| Compound | Symmetry | Theory | Largest local d moment surviving at long times in the paramagnet [μ_B] | Largest equal-time local magnetic moment of any d shell [μ_B] |
|---|---|---|---|---|
| Mg7MnO8 | P4/mmm | PBEsol+DMFT | 4.816 | 4.834 |